{"compound": "CN₄Si₂", "space_group": "Aea2", "method": "DFT-r2SCAN", "total (electronic + ionic) dielectric constant": 6.3}